Simulation summary

compound & space group & case & theory & remark & result \\
\hline
acetylacetone (enol) adsorbed on hydroxylated monoclinic ZrO2(-111), with 2.3 terminal OH, 2.3 bridging OH and 2.3 H2O per nm² & - & coverage 0.75 per nm², reacted: split into C5H7O2 (on Zr) and H (on O), 1 O-H bond opened & r2SCAN+rVV10 & not checked against measurements; other products may be lower & E$_{ads}$ for reactive adsorption from the gas phase (negative if exothermic) -1.47 eV \\
TiAl3 & I4/mmm & Br migration by the interstitial mechanism, at rest Br takes a site of Al and pushes that atom out, at the highest saddle for diffusion in three dimensions, Br next to 4 Al and 2 Ti, host Al displaced off the lattice sites & r²SCAN & - & minimum Br-Al distance 2.29 Å; minimum Br-Ti distance 2.53 Å; d(Br–V_Al) with the vacancy at the nearest ideal Al site 1.35 Å; bromine hopping distance 2.15 Å \\
non-crystalline In-Zn oxide of metal composition In:Zn = 5:1 & - & O atom (bonded to 1 In and 3 Zn; 2.87 Å from the defect) at an O vacancy holding two H (charge 0; as two H on metals; the missing O was bonded to 2 In and 1 Zn; nearest metals Zn at 1.9 Å, In at 2.2 Å, In at 2.4 Å, Zn at 3.2 Å and In at 3.4 Å) & r²SCAN & not checked against measurements; a learned potential made the glass; the structure isn't a minimum in HSE06; with the core hole its sign may differ & initial-state contribution to the O 1s binding energy shift from the average over O atoms in the defect-free film 0.42 eV; initial-state O 1s core-level binding energy shift relative to the same atom in the defect-free structure 0.15 eV \\
amorphous 1:3:2 indium-gallium-zinc oxide & - & O atom (bonded to 1 Ga and 2 Zn; 3.75 Å from the defect) at interstitial H (charge +1; as a hydroxyl; nearest metals Ga at 2.4 Å, Zn at 2.6 Å, Ga at 2.7 Å, Ga at 2.9 Å and Zn at 3.0 Å) & LAK on r2SCAN geometries & such values missed their lab check; a learned potential made the glass & ¹⁷O C_Q 3.93 MHz \\
one adsorbed Hf atom on an Au(111) substrate & - & - & RPBE & the same calculation in r2SCAN+rVV10 missed its lab check on barriers; the adatom is metastable, as it's lower once it enters or rearranges the surface & minimum activation energy for surface diffusion by hopping 0.052 eV; energy barrier for the exchange mechanism with a surface atom 0.056 eV \\
gaseous InEt2Cl & - & name: chlorodiethylindium & G0W0@ωB97X-D3(BJ)//ωB97X-D3(BJ) & not checked against measurements & electron binding energy of occupied level 2, numbered downward from the highest with degenerate levels taken together 10.4 eV; electron binding energy of occupied level 3, numbered downward from the highest with degenerate levels taken together 10.8 eV; electron binding energy of occupied level 4, numbered downward from the highest with degenerate levels taken together 12.6 eV; electron binding energy of occupied level 5, numbered downward from the highest with degenerate levels taken together 12.9 eV; electron binding energy of occupied level 6, numbered downward from the highest with degenerate levels taken together 13.2 eV; electron binding energy of occupied level 7, numbered downward from the highest with degenerate levels taken together 14.8 eV \\
gallium(III) nitride & - & gallium-site manganese, defect charge +2, spin moment 2 μ$_B$, concentration 1·10²⁰ cm⁻³, RTA solution at T = 300 K, neglecting scattering by free electrons and holes & r2SCAN + T-matrix and Boltzmann transport & this method missed its lab check on dopants that give free carriers; the defect's scattering is probably a little low; leaves out scattering by the defect's spin or reorientation; the change in the bonds probably reaches beyond the atoms calculated & upper cutoff frequency for 50% of the cumulative phonon thermal conductivity 2.3 THz; mean free path below which phonons carry 50% of the heat 850 nm \\
Mg-Zr co-doped wurtzite Al$_{0.75}$Sc$_{0.25}$N with 8.33% Mg and 8.33% Zr on the cation sites & - & unstressed, one Al$_{28}$Sc$_{12}$Zr$_4$Mg$_4$N$_{48}$ SQS, uniform polarity inversion across the flat-layer hexagonal state & r²SCAN & the same calculation in r2SCAN+rVV10 missed its lab check; real films switch at far lower fields & forward intrinsic coercive field (maximum-slope estimate from the switching path) 10.3 MV/cm; backward intrinsic coercive field (maximum-slope estimate from the switching path) 9.3 MV/cm \\
chd adsorbed on Rh(111) precovered with 2.5 Me-amd per nm² & - & 1.57 nm² cell, Me-amd: N,N'-dimethylacetamidinate, chd: 1,3-cyclohexadiene & rev-vdW-DF2 & - & shortest adsorbate-to-substrate C–Rh bond distance 2.12 Å; maximum C-C bond length within the adsorbate 1.53 Å \\
amorphous Ga$_2$O$_3$ (a-Ga$_2$O$_3$) & - & O vacancy (charge +1; the missing O was bonded to 3 Ga; nearest metals Ga at 1.7 Å, Ga at 2.0 Å, Ga at 2.3 Å, Ga at 3.1 Å and Ga at 3.2 Å) & HSE06 & not checked against measurements; a learned potential made the glass & energy relative to the average of the two neighboring charge states (positive if this form is never stable) 1.23 eV \\
one In atom adsorbed on 4% biaxially tensile-strained free-standing pristine monolayer 1H-MoS$_2$ & - & where the adatom comes to rest & r2SCAN+rVV10 & the spin state depends on the k-mesh & Hirshfeld spin moment of In 0.00 μ_B; total magnetic moment 1 μ_B \\
3C-SiC & F-43m & Rh on Si's site, net spin 1 μB at charge 0 and 2 μB at charge -1 & HISS & such barriers missed their lab check, and real ones can be far lower & classical e⁻ capture barrier (CCD curve crossing, q$_{initial}$ = 0) 0.00 eV; Marcus activation energy for electron capture by the defect in charge state 0 0.00 eV \\
reaction Ti(CH3CH(CH3)O)3(CH3C(CH3)O)* → Ti(CH3CH(CH3)O)3* + CH3C(CH3)O* on Si/Ti-terminated C54-TiSi2(131) (axes a < b < c) & - & - & rev-vdW-DF2 & this method puts whole depositions too far uphill & ΔE of reaction with adsorbates at infinite separation -1.17 eV \\
amorphous In-Ga oxide (In:Ga = 1:5) & - & O atom (bonded to 3 Ga; 3.14 Å from the defect) at interstitial H (charge -1; as H on metal; nearest metals Ga at 1.6 Å, Ga at 2.3 Å, Ga at 2.4 Å, Ga at 2.8 Å and Ga at 3.0 Å) & HSE06 on r2SCAN geometries & such values missed their lab check; a learned potential made the glass; usually not the lowest form at this charge & ¹⁷O C_Q 4.73 MHz \\
Pd_Co in CoAl(110) (Al/Co-terminated, site depth 2.1 Å) & - & - & r2SCAN+rVV10 on rescaled rev-vdW-DF2 geometries & the same calculation in rev-vdW-DF2 missed its lab check on pure metals; the slab may have a lower magnetic state & Pd_Co defect formation energy (μ_Pd from solid Pd, μ_Co from ferromagnetic bulk Co) -0.51 eV; energy of segregation from the corresponding site 4.1 Å deep to this site (negative if favorable) -0.31 eV \\
surface reaction SiH$_3$SiH$_2$SiH$_2$_ads → SiH$_3$SiH$_2$_ads + SiH$_2$_ads at the Si/Ti-terminated (0001) surface of Ti$_5$Si$_3$ & - & - & optB88-vdW//rev-vdW-DF2 & the same calculation in rev-vdW-DF2 missed its lab check; the program warned about an electronic state; an adsorbate has partly split; only an estimate, as no saddle converged & activation energy from the adsorbed reactant 0.86 eV \\
Be+Ti co-substituted rocksalt GaN (cation-site fractions: 16.7% Be, 16.7% Ti) & - & relaxed lattice parameters and positions (zero stress), one Ga$_{32}$Be$_8$Ti$_8$N$_{48}$ SQS, no configurational averaging & HSE06 on r2SCAN+rVV10 geometries & this method missed its lab check & calculated band gap E$_g$ (counting any defect levels) 2.67 eV \\
InF$_3$(01-12) surface & - & ligand transfer F* + HCl → Cl* + HF, which hands Cl to a top In atom (originally bonded to 6 F), lateral cell area of 1.17 nm² & r2SCAN+rVV10 & not checked against measurements & energy of the most stable bound configuration located relative to reactants at infinite separation -1.48 eV; E(separated products) − E(most strongly bound state found) 1.16 eV \\
substitutional Zn on the Hf site in freestanding 1T-HfS$_2$ monolayer & - & - & HSE06 & such values missed their lab check & (2+/0) defect level above the top of the valence band 0.37 eV; (2+/0) defect level below the bottom of the conduction band 1.81 eV; defect level ε(+2/0) with respect to the vacuum level -6.68 eV; (0/2−) defect level above the top of the valence band 1.17 eV; (0/2−) defect level below the bottom of the conduction band 1.01 eV; defect level ε(0/-2) with respect to the vacuum level -5.88 eV \\
Pca21 La:HfO$_2$ (12.5% La on the cation sublattice, 3.12% compensating V_O on the O sublattice, dopants filling adjacent (001) cation planes in sequence) & - & no external stress, supercell composition Hf$_{28}$La$_4$O$_{62}$ & PBEsol & not checked against measurements; the polar phase is strongly distorted & calculated band gap E$_g$ (counting any defect levels) 3.73 eV \\
ring-opening step cyclo[CCHCHCHCHCH]* -> CHCHCHCHCCH* on the Cu(111) surface & - & - & harmonic transition-state theory on optB88-vdW//rev-vdW-DF2 & the same calculation in rev-vdW-DF2 missed its lab check on barriers & log10 of the forward rate constant in s⁻¹ at 200 °C -14.1; log10 of the forward rate constant in s⁻¹ at 300 °C -9.4; log10 of the forward rate constant in s⁻¹ at 400 °C -6.1; log10(k_−1/s⁻¹), reverse step, T = 300 °C 6.0 \\
non-crystalline In-Zn oxide of metal composition In:Zn = 1:2 & - & Zn atom (neighbours O at 1.91, 1.96, 2.01 and 2.01 Å; nearest metal In at 2.86 Å; 2.46 Å from the defect) at interstitial H (charge +1; as a hydroxyl; nearest metals Zn at 2.4 Å, Zn at 2.5 Å, Zn at 2.6 Å, In at 2.7 Å and Zn at 3.0 Å) & r²SCAN & not checked against measurements; a learned potential made the glass; without the cell's charged background, about 0.2 eV higher per unit of positive charge; with the core hole its sign may differ & initial-state contribution to the Zn 1s binding energy shift from the average over Zn atoms in the defect-free film 0.03 eV; initial-state Zn 1s core-level binding energy shift relative to the same atom in the defect-free structure 0.25 eV \\
bare Ge(100), with buckled dimers (p(2×2)) & - & Cl atom (bonded to Ti; one of 3 alike) of intact adsorbed TiCl4, coverage 0.78 per nm² & r2SCAN ΔSCF on r2SCAN+rVV10 geometries & its lab check passed, but had no case like this & Cl 2p3/2 BE (vs. E$_{vac}$ of the adsorbate-free surface, one-point calibration to experiment) 203.05 eV \\
reaction H2* → 2 H* on Al-terminated γ-TiAl(110) precovered with 13.9 N per nm² & - & simulation cell of 1.37 nm² in the surface plane & r2SCAN+rVV10//rev-vdW-DF2 & the same calculation in rev-vdW-DF2 missed its lab check on clean surfaces' barriers; the layer has a lower arrangement that the search missed; the surface itself rearranges; counts from the reactant's rearranged layer; the top may be too high, as its layer is in a higher form than the reactant's; may include a further rebuilding of the surface; a lower path may have been missed; the slab's lower magnetic state isn't used & transition-state energy relative to the gas-phase reactant 0.30 eV \\
initially clean Ta(110) after adsorption of 4.3 Cl atoms per nm² & - & removal of one surface atom as Ta(g), lateral cell area of 0.92 nm² & rev-vdW-DF2//r2SCAN+rVV10 & not checked against measurements; an upper bound & ΔE$_{removal}$ at the most favorable site found, with any ligands drawn from the surface 9.35 eV \\
sinoite (disilicon dinitride oxide) & - & boron-nitrogen pair (B$_\text{Si}$–N$_\text{O}$), lowest-energy configuration for each charge state & r²SCAN & the supercell may bias an open shell's anisotropy; not checked against measurements & algebraically smallest eigenvalue of P$_{ij}$, the elastic dipole tensor, in the 0 charge state (positive if the crystal expands) -6.5 eV; median of the three elastic dipole tensor eigenvalues for the defect with charge 0 (positive when the crystal tends to expand) -5.3 eV; largest principal value of the elastic dipole tensor in charge state 0 (positive for lattice expansion) -3.9 eV \\
Hf$_{0.5}$Zr$_{0.5}$O$_2$ (polar orthorhombic Pca2₁) doped with Ho on 12.5% of the cation sublattice and charge-balanced by vacancies on 3.12% of O sites & - & relaxed lattice parameters and positions (zero stress), one Hf$_{14}$Zr$_{14}$Ho$_4$O$_{62}$ SQS, no configurational averaging & LDA & not checked against measurements & Hill-averaged bulk modulus 223 GPa; G$_H$ 90 GPa \\
aqueous cleavage of the Si-H bond of Si(OH)-H on an edge of a ten-atom cage cut from silicon and capped with H, as on a (100) face (a cluster model of silicon) by acid hydrolysis with H3O⁺ & - & adduct-free direct pathway, 1 M etchant, 3 added explicit waters & LC-ωPBE-D3(BJ)/SMD//B3LYP-D4 & this method missed its lab check; the change with temperature is unreliable; probably too high, as the hydronium must stay beside the bond & log10 of the Eyring rate constant per bond (s⁻¹) at 80 °C and 1 M etchant -5.7; log10 of the Eyring rate constant per bond (s⁻¹) at 160 °C and 1 M etchant -4.0 \\
Al substituting for Si at the Σ3 (112)[1-10] symmetric tilt grain boundary in fluorite CoSi2 & - & one solute atom per 1.04 nm² & PBEsol & not checked against measurements & energy change on moving the solute from a substitutional site in bulk CoSi$_2$ to the most stable segregation site -0.49 eV \\
hydroxylated m-HfO$_2$(-111) with 2.3 terminal and 2.3 bridging OH groups per nm² & - & band of the symmetric Mo-O stretch of O bonded to Hf and Mo (one mode per cell) at the reacting site before the step O-MoO2Cl* + H2O → O-MoO2(OH)* + HCl (earlier: MoO2Cl2 binds at O-H and loses Cl as HCl), lateral cell size 1.3 nm² & rev-vdW-DF2 & - & d$_{avg}$ of the bonds involved in the stretching mode 1.769 Å \\
diffusion of the pair of substitutional Cl and a vacancy on Al sites in bulk θ-CuAl2 & - & - & RPBE & the same calculation in r2SCAN missed its lab check & energy barrier for migration 1.10 eV \\
amorphous Ga-Zn oxide (Ga:Zn = 1:1) & - & H atom (neighbours Ga at 1.64 Å (which has 3 O), Ga at 1.80 Å (3 O); nearest O at 2.62 and 2.70 Å) at an O vacancy holding one H (charge 0; as H on metal; the missing O was bonded to 2 Ga and 1 Zn; nearest metals Ga at 1.7 Å, Ga at 1.9 Å, Zn at 2.3 Å, Zn at 3.0 Å and Zn at 3.3 Å) & r²SCAN & a learned potential made the glass; it may ionize in a larger cell; this form is never the stable one in HSE06 & integrated s spin density within the atom's PAW sphere 0.015 electrons \\